DFT results

crystal, space group, method, elastic constant C33 [GPa], elastic constant C44 [GPa], Poisson's ratio (Hill average), longitudinal speed of sound in a polycrystal [km/s], transverse speed of sound in a polycrystal [km/s], elastic Debye temperature [K]
AgCo3Al4, "P4/mmm, tetragonal", DFT (r2SCAN), 167.8, 97.24, 0.286, 6.352, 3.475, 497.5